{"compound": "wurtzite GaN alloyed with B at 16.7% of the cation sites", "system": "(0001) film, +2% epitaxial strain, one Ga40B8N48 SQS supercell, single-domain state", "method": "r²SCAN+rVV10", "remark": "not checked against measurements", "e33 [C/m²]": 0.95, "e31 [C/m²]": -0.09, "e15 [C/m²]": -0.08, "e31,f [C/m²]": -0.31}
{"compound": "wurtzite GaN with Zn on 16.7% of the cation sites and Ta on 8.33% of the cation sites", "system": "stress-free, one quasi-random Ga36Zn8Ta4N48 cell, single domain", "method": "LDA", "remark": "not checked against measurements", "e33 [C/m²]": 0.95, "e31 [C/m²]": -0.40, "e15 [C/m²]": -0.26, "e31,f [C/m²]": -0.70}
{"compound": "wurtzite GaN alloyed with In at 8.33% of the cation sites", "system": "(0001) film, -2% epitaxial strain, one Ga44In4N48 SQS supercell, single-domain state", "method": "r²SCAN", "remark": "not checked against measurements", "e33 [C/m²]": 0.56, "e31 [C/m²]": -0.63, "e15 [C/m²]": -0.41, "e31,f [C/m²]": -0.77}
{"compound": "polar orthorhombic (Pca21) HfO2", "system": "(001) film at -3% biaxial strain, single domain, axis 1 the long one and 3 along the polarization as counted from fluorite", "method": "r²SCAN", "remark": "not checked against measurements", "e33 [C/m²]": -0.32, "e31 [C/m²]": -0.78, "e32 [C/m²]": -1.55, "e15 [C/m²]": 0.00, "e24 [C/m²]": 0.84}